Relaxed structures from a DFT study of the reaction SbH3(g) → SbH2* + H* (dissociative adsorption) at the two atoms of one dimer (bare Ge and bare Ge) on clean Ge(001)-2×1

They can include metastable forms and reference structures, such as a clean host or a free molecule. Learned potentials proposed many of the starting structures, and made any amorphous part.

A slab (Ge112H35Sb), relaxed in r2SCAN+rVV10 with the first 64 atoms held:
148
Lattice="16.001 0 0 0 16.001 0 0 0 25" pbc="T T F"
H 2 0.829 6
H 6 0.829 6
H 10.001 0.829 6
H 14.001 0.829 6
H 2 3.171 6
H 6 3.171 6
H 10.001 3.171 6
H 14.001 3.171 6
H 2 4.829 6
H 6 4.829 6
H 10.001 4.829 6
H 14.001 4.829 6
H 2 7.171 6
H 6 7.171 6
H 10.001 7.171 6
H 14.001 7.171 6
H 2 8.83 6
H 6 8.83 6
H 10.001 8.83 6
H 14.001 8.83 6
H 2 11.172 6
H 6 11.172 6
H 10.001 11.172 6
H 14.001 11.172 6
H 2 12.83 6
H 6 12.83 6
H 10.001 12.83 6
H 14.001 12.83 6
H 2 15.172 6
H 6 15.172 6
H 10.001 15.172 6
H 14.001 15.172 6
Ge 2 2 7
Ge 6 2 7
Ge 10.001 2 7
Ge 14.001 2 7
Ge 2 6 7
Ge 6 6 7
Ge 10.001 6 7
Ge 14.001 6 7
Ge 2 10.001 7
Ge 6 10.001 7
Ge 10.001 10.001 7
Ge 14.001 10.001 7
Ge 2 14.001 7
Ge 6 14.001 7
Ge 10.001 14.001 7
Ge 14.001 14.001 7
Ge 0 2 8.414
Ge 4 2 8.414
Ge 8.001 2 8.414
Ge 12.001 2 8.414
Ge 0 6 8.414
Ge 4 6 8.414
Ge 8.001 6 8.414
Ge 12.001 6 8.414
Ge 0 10.001 8.414
Ge 4 10.001 8.414
Ge 8.001 10.001 8.414
Ge 12.001 10.001 8.414
Ge 0 14.001 8.414
Ge 4 14.001 8.414
Ge 8.001 14.001 8.414
Ge 12.001 14.001 8.414
Ge 4.066 -0.001 9.825
Ge 7.985 0.004 9.819
Ge 12.058 0 9.825
Ge 15.987 0 9.825
Ge 4.016 4 9.826
Ge 7.939 4.001 9.823
Ge 12.012 4 9.824
Ge 15.936 4 9.824
Ge 4.066 8.001 9.824
Ge 7.985 7.997 9.819
Ge 12.058 8.001 9.826
Ge 15.987 8.001 9.825
Ge 4.018 12 9.826
Ge 7.942 12.001 9.822
Ge 12.013 12 9.823
Ge 15.939 12.001 9.822
Ge 10.021 0.002 11.142
Ge 1.968 4 11.142
Ge 9.969 4 11.148
Ge 2.034 8.002 11.144
Ge 10.022 8 11.144
Ge 1.97 11.999 11.141
Ge 9.97 11.999 11.144
Ge 2.034 15.999 11.144
Ge 6.035 -0.001 11.33
Ge 14.029 0 11.328
Ge 5.974 4 11.331
Ge 13.969 4 11.33
Ge 6.036 8.001 11.33
Ge 14.029 8 11.329
Ge 5.978 12.001 11.329
Ge 13.973 12.001 11.325
Ge 2.004 1.999 12.534
Ge 10.002 2 12.537
Ge 2.004 6.001 12.531
Ge 10.001 6 12.534
Ge 2.007 10.004 12.536
Ge 10.009 9.993 12.523
Ge 2.007 13.997 12.534
Ge 10.007 14.007 12.516
Ge 6.01 1.999 12.79
Ge 14.001 2 12.79
Ge 6.011 6.001 12.792
Ge 14.001 6.001 12.791
Ge 6.026 10.002 12.791
Ge 14.001 10.002 12.786
Ge 6.026 14 12.792
Ge 14.001 13.999 12.787
Ge 3.922 1.874 14.125
Ge 11.917 1.87 14.131
Ge 0.088 2.131 14.127
Ge 8.094 2.129 14.137
Ge 0.09 5.87 14.125
Ge 8.096 5.872 14.136
Ge 3.92 6.131 14.123
Ge 11.915 6.13 14.13
Ge 3.931 9.868 14.121
Ge 11.894 9.874 14.082
Ge 0.087 10.127 14.126
Ge 8.114 10.146 14.136
Ge 0.089 13.876 14.124
Ge 8.115 13.856 14.133
Ge 3.93 14.137 14.121
Ge 11.89 14.128 14.077
Ge 0.992 0.003 14.912
Ge 3.021 4.002 14.912
Ge 11.015 4 14.921
Ge 0.992 7.999 14.912
Ge 9.003 8.006 14.904
Ge 3.046 12.003 14.911
Ge 9.003 15.996 14.903
Ge 11.109 12.003 15.084
Ge 3.384 0.002 15.736
Ge 0.63 4.001 15.739
Ge 8.625 4 15.747
Ge 3.384 8.002 15.736
Ge 11.388 8.017 15.717
Ge 0.652 12.002 15.722
Ge 11.388 15.981 15.714
Ge 8.619 12.002 15.793
H 14.25 12.098 17.076
Sb 12.568 12.004 17.36
H 12.543 10.65 18.375
H 12.419 13.205 18.546

A slab (Ge112H35Sb), relaxed in r2SCAN+rVV10 with the first 64 atoms held:
148
Lattice="16.001 0 0 0 16.001 0 0 0 25" pbc="T T F"
H 2 0.829 6
H 6 0.829 6
H 10.001 0.829 6
H 14.001 0.829 6
H 2 3.171 6
H 6 3.171 6
H 10.001 3.171 6
H 14.001 3.171 6
H 2 4.829 6
H 6 4.829 6
H 10.001 4.829 6
H 14.001 4.829 6
H 2 7.171 6
H 6 7.171 6
H 10.001 7.171 6
H 14.001 7.171 6
H 2 8.83 6
H 6 8.83 6
H 10.001 8.83 6
H 14.001 8.83 6
H 2 11.172 6
H 6 11.172 6
H 10.001 11.172 6
H 14.001 11.172 6
H 2 12.83 6
H 6 12.83 6
H 10.001 12.83 6
H 14.001 12.83 6
H 2 15.172 6
H 6 15.172 6
H 10.001 15.172 6
H 14.001 15.172 6
Ge 2 2 7
Ge 6 2 7
Ge 10.001 2 7
Ge 14.001 2 7
Ge 2 6 7
Ge 6 6 7
Ge 10.001 6 7
Ge 14.001 6 7
Ge 2 10.001 7
Ge 6 10.001 7
Ge 10.001 10.001 7
Ge 14.001 10.001 7
Ge 2 14.001 7
Ge 6 14.001 7
Ge 10.001 14.001 7
Ge 14.001 14.001 7
Ge 0 2 8.414
Ge 4 2 8.414
Ge 8.001 2 8.414
Ge 12.001 2 8.414
Ge 0 6 8.414
Ge 4 6 8.414
Ge 8.001 6 8.414
Ge 12.001 6 8.414
Ge 0 10.001 8.414
Ge 4 10.001 8.414
Ge 8.001 10.001 8.414
Ge 12.001 10.001 8.414
Ge 0 14.001 8.414
Ge 4 14.001 8.414
Ge 8.001 14.001 8.414
Ge 12.001 14.001 8.414
Ge 4.065 0 9.826
Ge 7.983 0.004 9.821
Ge 12.057 0 9.825
Ge 15.988 0.001 9.825
Ge 4.016 4 9.826
Ge 7.941 4 9.826
Ge 12.013 4 9.825
Ge 15.938 4 9.825
Ge 4.064 8.001 9.826
Ge 7.982 7.997 9.82
Ge 12.057 8 9.825
Ge 15.987 8 9.824
Ge 4.017 12.001 9.825
Ge 7.94 12.001 9.822
Ge 12.013 12 9.822
Ge 15.94 12.001 9.822
Ge 2.033 0.001 11.145
Ge 10.021 0.003 11.143
Ge 1.969 4 11.144
Ge 2.032 8.001 11.145
Ge 10.02 7.997 11.142
Ge 1.97 12 11.142
Ge 9.97 12.001 11.143
Ge 9.972 3.998 11.15
Ge 14.03 0.001 11.327
Ge 5.974 4.001 11.333
Ge 13.97 4 11.331
Ge 6.032 8.002 11.333
Ge 14.029 7.999 11.327
Ge 5.975 12.001 11.329
Ge 13.973 12.001 11.324
Ge 6.033 15.999 11.333
Ge 2.003 2.001 12.536
Ge 10.006 1.999 12.54
Ge 2.003 6 12.534
Ge 10.006 5.999 12.536
Ge 2.005 10.002 12.535
Ge 10.003 9.992 12.517
Ge 2.007 13.999 12.531
Ge 10.006 14.008 12.519
Ge 6.008 2 12.793
Ge 14.002 1.999 12.792
Ge 6.008 6.001 12.795
Ge 14.002 6.001 12.793
Ge 6.019 10.004 12.794
Ge 14.003 10 12.783
Ge 6.02 13.998 12.796
Ge 14.002 14.001 12.785
Ge 3.918 1.874 14.129
Ge 11.919 1.871 14.137
Ge 0.088 2.127 14.129
Ge 8.095 2.13 14.137
Ge 0.089 5.869 14.129
Ge 8.098 5.874 14.134
Ge 3.917 6.131 14.128
Ge 11.917 6.131 14.134
Ge 3.922 9.874 14.126
Ge 11.891 9.872 14.071
Ge 0.086 10.126 14.124
Ge 8.11 10.147 14.134
Ge 0.09 13.873 14.121
Ge 8.112 13.858 14.135
Ge 3.921 14.132 14.124
Ge 11.893 14.132 14.077
Ge 0.99 -0.001 14.912
Ge 3.017 4.002 14.917
Ge 11.014 4.001 14.924
Ge 0.99 7.998 14.913
Ge 9 8.009 14.902
Ge 3.023 12.004 14.916
Ge 9 15.997 14.904
Ge 11.124 12 15.071
Ge 3.378 -0.001 15.738
Ge 0.626 3.999 15.743
Ge 8.625 4.002 15.745
Ge 3.378 8.004 15.738
Ge 11.385 8.028 15.713
Ge 0.63 12.001 15.727
Ge 11.385 15.978 15.718
Ge 8.632 12.001 15.789
Sb 12.539 11.974 17.398
H 13.664 10.726 17.599
H 13.568 13.284 17.699
H 11.794 11.888 18.92

A slab (Ge112H35Sb), relaxed in r2SCAN+rVV10 with the first 64 atoms held:
148
Lattice="16.001 0 0 0 16.001 0 0 0 25" pbc="T T F"
H 2 0.829 6
H 6 0.829 6
H 10.001 0.829 6
H 14.001 0.829 6
H 2 3.171 6
H 6 3.171 6
H 10.001 3.171 6
H 14.001 3.171 6
H 2 4.829 6
H 6 4.829 6
H 10.001 4.829 6
H 14.001 4.829 6
H 2 7.171 6
H 6 7.171 6
H 10.001 7.171 6
H 14.001 7.171 6
H 2 8.83 6
H 6 8.83 6
H 10.001 8.83 6
H 14.001 8.83 6
H 2 11.172 6
H 6 11.172 6
H 10.001 11.172 6
H 14.001 11.172 6
H 2 12.83 6
H 6 12.83 6
H 10.001 12.83 6
H 14.001 12.83 6
H 2 15.172 6
H 6 15.172 6
H 10.001 15.172 6
H 14.001 15.172 6
Ge 2 2 7
Ge 6 2 7
Ge 10.001 2 7
Ge 14.001 2 7
Ge 2 6 7
Ge 6 6 7
Ge 10.001 6 7
Ge 14.001 6 7
Ge 2 10.001 7
Ge 6 10.001 7
Ge 10.001 10.001 7
Ge 14.001 10.001 7
Ge 2 14.001 7
Ge 6 14.001 7
Ge 10.001 14.001 7
Ge 14.001 14.001 7
Ge 0 2 8.414
Ge 4 2 8.414
Ge 8.001 2 8.414
Ge 12.001 2 8.414
Ge 0 6 8.414
Ge 4 6 8.414
Ge 8.001 6 8.414
Ge 12.001 6 8.414
Ge 0 10.001 8.414
Ge 4 10.001 8.414
Ge 8.001 10.001 8.414
Ge 12.001 10.001 8.414
Ge 0 14.001 8.414
Ge 4 14.001 8.414
Ge 8.001 14.001 8.414
Ge 12.001 14.001 8.414
Ge 4.069 0 9.825
Ge 7.992 0.001 9.82
Ge 12.059 0 9.821
Ge 15.983 0 9.832
Ge 4.025 4.002 9.829
Ge 7.956 3.999 9.821
Ge 12.004 3.997 9.821
Ge 15.926 4 9.824
Ge 4.074 8 9.822
Ge 8.002 8.001 9.825
Ge 12.049 8 9.823
Ge 15.968 8.001 9.823
Ge 4.026 11.997 9.829
Ge 7.955 12.003 9.821
Ge 12.004 12.004 9.82
Ge 15.928 12 9.825
Ge 2.038 -0.001 11.147
Ge 10.03 0.001 11.145
Ge 1.963 3.989 11.133
Ge 2.025 8.001 11.117
Ge 1.964 12.008 11.136
Ge 9.977 4.012 11.161
Ge 10.034 8.001 11.166
Ge 9.977 11.989 11.16
Ge 6.037 0 11.327
Ge 14.022 0.001 11.334
Ge 5.991 4 11.325
Ge 13.957 3.999 11.327
Ge 6.041 8.001 11.326
Ge 14.014 8.001 11.331
Ge 5.991 12.002 11.325
Ge 13.956 12.005 11.325
Ge 1.994 2.003 12.544
Ge 10.002 1.998 12.53
Ge 1.994 6.007 12.504
Ge 9.973 5.999 12.549
Ge 1.997 9.99 12.512
Ge 9.973 10.003 12.549
Ge 1.995 13.996 12.541
Ge 10.002 14.004 12.527
Ge 6.025 2.001 12.786
Ge 13.97 2.002 12.793
Ge 6.091 5.998 12.783
Ge 13.94 5.997 12.79
Ge 6.088 10.005 12.782
Ge 13.937 10.007 12.786
Ge 6.025 14.001 12.787
Ge 13.97 14.001 12.793
Ge 3.957 6.006 14.031
Ge 3.962 9.99 14.042
Ge 3.934 1.856 14.121
Ge 11.891 1.879 14.144
Ge 0.064 2.12 14.123
Ge 8.099 2.138 14.138
Ge 0.056 5.834 14.085
Ge 0.05 10.17 14.085
Ge 0.066 13.883 14.12
Ge 8.101 13.864 14.135
Ge 3.934 14.145 14.119
Ge 11.89 14.126 14.142
Ge 8.145 5.953 14.164
Ge 11.871 6.163 14.157
Ge 11.872 9.84 14.157
Ge 8.144 10.048 14.162
Ge 0.979 0.001 14.915
Ge 8.987 0 14.917
Ge 2.995 3.95 14.932
Ge 10.985 4.019 14.904
Ge 0.779 8.005 14.908
Ge 10.986 11.986 14.903
Ge 2.997 12.051 14.93
Ge 3.255 7.995 15.291
Ge 8.795 8.001 15.363
Ge 3.374 0 15.736
Ge 0.598 3.996 15.736
Ge 8.609 4.025 15.725
Ge 0.599 12.007 15.732
Ge 8.609 11.977 15.722
Ge 11.375 0.001 15.752
Ge 11.347 8.002 15.815
H 8.085 8.001 16.739
H 5.161 6.776 17.507
Sb 4.018 8.012 17.83
H 2.831 6.842 18.238
